Calculated properties

HSEsol gives orthorhombic Ag2InGa2Sn3 (C222) (remark: doubtful: it relaxed to a cell whose proportions differ from the given one's by over 8%) a computed VBM–CBM gap of 0.00 eV.
PBEsol gives tetragonal ScTiNi4Al2 (P4/mmm) a V/N of 12.9 Å3/atom.
PET-OMAD-S (machine-learned potential) predicts that TaAu5 (Amm2) has a ΔHf of -0.02 eV per atom.
HSE06 gives Se-site S (site 2 of 4) in rhombohedral MgCd5Se6 (R3) (1 of 12 replaced) (remark: doubtful: it includes the strain energy of another functional's geometry) a ΔE_sub of 0.02 eV.